Formula & Space group & Method & Result \\
\hline
Mg4IrCu2 & R-3m & r2SCAN meta-GGA & cell volume per atom 16.8 Å³ per atom \\
MnAu$_{6}$ & #123 & r2SCAN meta-GGA & cell volume per atom 18.6 Å³ per atom \\
Ba$_{5}$P$_{2}$OSe & #36 & r2SCAN+rVV10 & minimum Ba–O interatomic distance 2.43 Å; minimum Ba–P interatomic distance 3.22 Å; minimum Ba–Se interatomic distance 3.23 Å \\
K$_{2}$Sc$_{2}$NpS$_{6}$ & #12 & r2SCAN+rVV10 shifted to the HSE06 gap & refractive index n for 589 nm light polarised normal to (001) 2.11; refractive index n at 6° from [100] (λ = 589 nm) 2.35; refractive index at 589 nm in a direction 6° from the b axis 2.36 \\
GaAl4 & R-3m & r2SCAN meta-GGA & density of electronic states at ε$_{F}$ 0.40 per eV per atom \\
Cd(N2H5)2(SO4)2 & P-1 & r2SCAN meta-GGA & r2SCAN band gap without spin-orbit coupling 5.19 eV \\
Ca2Pd4Sn3 & Cmce & r2SCAN meta-GGA & principal EFG component V$_{zz}$ at the Ca site 1.89 ×10²¹ V/m²; calcium electric field gradient (EFG) asymmetry parameter 0.08; Ca quadrupolar coupling constant C$_{Q}$ (absolute value) 1.86 MHz; maximum calcium nuclear quadrupole resonance (NQR) frequency 0.399 MHz \\
Ba$_{2}$ZnTaO$_{6}$ & #225 & r2SCAN meta-GGA & 2p orbital population per O atom (occupied states) 5.1; centre of gravity of the occupied O 2p states with respect to the Fermi energy -1.84 eV \\
LaMn2GeC & Cmcm & r2SCAN meta-GGA & cell volume per atom 16.9 Å³ per atom \\
NaAg$_{2}$Br$_{2}$Cl & #36 & r2SCAN+rVV10 & average Bader volume per Na atom 10.3 Å³; average Bader volume per Ag atom 24.7 Å³; average Bader volume per Br atom 38.5 Å³; average Bader volume per Cl atom 36.2 Å³ \\
SrMgPd$_{4}$Sb$_{2}$ & #166 & r2SCAN meta-GGA & average Bader volume per Sr atom 19.7 Å³; average Bader volume per Mg atom 5.2 Å³; average Bader volume per Pd atom 22.0 Å³; average Bader volume per Sb atom 24.7 Å³ \\
V$_{3}$PN & #63 & r2SCAN meta-GGA & Drude plasma frequency 3.58 eV; √⟨v_F²⟩ 2.95 ×10⁵ m/s; resistivity–mean free path product (ρλ) 12.0 ×10⁻¹⁶ Ω m²; min. plasma freq. 2.89 eV; ħω_p (max) 3.92 eV; resistivity–mean free path product along the best axis 9.97 ×10⁻¹⁶ Ω m² \\
Rb$_{2}$In$_{2}$SnO$_{6}$ & #12 & r2SCAN shifted to the HSE06 gap & refractive index n for 589 nm light polarised normal to (001) 1.79; refractive index n$_{b}$ at 589 nm 1.87; index of refraction for a-polarized light (589 nm) 1.87 \\
YMg$_{4}$Au$_{5}$ & #123 & r2SCAN meta-GGA & interband ε$_{2}$ averaged over 800–2500 nm 32 \\
TmCoGe$_{2}$ & #63 & r2SCAN meta-GGA & colour parameter L* 69; colour parameter a* 5; b* -3; metric chroma C*$_{ab}$ 5 \\
La3Ru2Au & P4/mmm & r2SCAN meta-GGA & 5d-projected local density of states at the Fermi level per eV per lanthanum atom 0.29; 4f-projected local density of states at the Fermi level per eV per lanthanum atom 0.039; 4d-projected local density of states at the Fermi level per eV per ruthenium atom 0.33; 5d-projected local density of states at the Fermi level per eV per gold atom 0.031 \\
Ca$_{2}$Ir$_{2}$Al & #15 & r2SCAN meta-GGA & C$_{44}$ 37.4 GPa; C$_{55}$ 45.0 GPa; C$_{66}$ 41.8 GPa; C$_{15}$ -21.0 GPa; C$_{25}$ -1.7 GPa; C$_{35}$ -5.4 GPa \\
RbGdF$_{4}$ & #123 & r2SCAN meta-GGA & magnetization 0.81 T \\
Y8BiSb5 & I-4 & r2SCAN+rVV10 & 4d orbital population per Y atom (occupied states) 2.1; centre of gravity of the occupied Y 4d states with respect to the Fermi energy -2.43 eV; 6s orbital population per Bi atom (occupied states) 1.6; centre of gravity of the occupied Bi 6s states with respect to the Fermi energy -11.58 eV; 6p orbital population per Bi atom (occupied states) 3.8; centre of gravity of the occupied Bi 6p states with respect to the Fermi energy -3.02 eV \\
ZnIn$_{2}$VO$_{6}$ & #1 & r2SCAN+U & bulk modulus B$_{0}$ 133 GPa \\
BaSeF & #12 & r2SCAN+rVV10 & avg. Bader charge (Ba) 1.59 e; avg. Bader charge (Se) -0.73 e; avg. Bader charge (F) -0.86 e \\
Mg$_{4}$PdPt$_{5}$ & #47 & r2SCAN meta-GGA & avg. Bader charge (Mg) 1.62 e; avg. Bader charge (Pd) -0.05 e; avg. Bader charge (Pt) -1.29 e \\
Cs$_{2}$UTeI$_{5}$ & #107 & r2SCAN+U & E$_{f}$ -1.28 eV/atom \\
AgPd(SO$_{4}$)$_{2}$ & #12 & r2SCAN meta-GGA & ratio of bulk modulus to shear modulus 2.29; longitudinal speed of sound 4.41 km/s; shear wave velocity 2.32 km/s; average sound velocity 2.59 km/s; θ$_{D}$ 329 K; minimum lattice thermal conductivity κ$_{min}$ 0.92 W/m-K \\